Crystal; Space group; Functional; Electron drift mobility in the field direction from Monte Carlo simulation at 600 K [cm²/Vs]; Electron ⟨E⟩ at 100 kV/cm, 600 K [eV]; Average electron velocity over the first 50 nm at 100 kV/cm and 600 K [10⁷ cm/s]; Drift velocity of electrons at 600 K in an electric field of 100 kV/cm [10⁷ cm/s]
Sr3In2P4; Pnnm; ensemble Monte Carlo (on r²SCAN's valleys corrected by HSE06); 210; 0.318; 1.05; 0.90
CaBe2P2; P-3m1; ensemble Monte Carlo (on r²SCAN's valleys corrected by HSE06); 62; 0.095; 0.55; 0.56
Ba3Sn2O7; I4/mmm; ensemble Monte Carlo (on r²SCAN's valleys corrected by HSE06); 29; 0.082; 0.28; 0.29